First-principles data

According to HSE06 on r²SCAN geometries, a Zn atom (bonded to 4 O; 3.33 Å from the defect) at an O vacancy holding two H (charge 0; as two H on metals; the missing O was bonded to 4 In; nearest metals In at 2.2 Å, In at 2.3 Å, In at 2.4 Å, In at 2.8 Å and Zn at 3.0 Å) in amorphous In-Ga-Zn-O (In:Ga:Zn = 2:1:3) (remark: such values missed their lab check; a learned potential made the glass) has a quadrupole coupling C_Q of ⁶⁷Zn of 19.4 MHz. According to r2SCAN meta-GGA, a Zn atom (bonded to 4 O; 3.29 Å from the defect) at interstitial H (charge -1; as H on metal; nearest metals Zn at 1.6 Å, Zn at 2.0 Å, Zn at 2.7 Å, Zn at 2.9 Å and Zn at 3.0 Å) in a-GaZnO (Ga:Zn = 1:2) (remark: such values missed their lab check; a learned potential made the glass; usually not the lowest form at this charge; includes a lasting rearrangement of the glass) has a quadrupole coupling C_Q of ⁶⁷Zn of 22.3 MHz and a field-gradient asymmetry η of 0.63. According to LAK on r²SCAN geometries, a Zn atom (bonded to 4 O at 1.93 to 2.05 Å) in amorphous In-Ga-Zn oxide (In:Ga:Zn = 1:3:6) (defect-free, quenched sample 5) (remark: such values missed their lab check; a learned potential made the glass) has a quadrupole coupling C_Q of ⁶⁷Zn of -16.4 MHz. At the r2SCAN meta-GGA level, a Zn atom (bonded to 4 O; 3.61 Å from the defect) at an O vacancy (charge 0; the missing O was bonded to 4 Zn; nearest metals Zn at 1.5 Å, Zn at 1.8 Å, Zn at 1.9 Å, Zn at 2.5 Å and Zn at 3.3 Å) in a-GaZnO (Ga:Zn = 1:5) (remark: such values missed their lab check; a learned potential made the glass) shows a quadrupole coupling C_Q of ⁶⁷Zn of -10.6 MHz and a field-gradient asymmetry η of 0.84.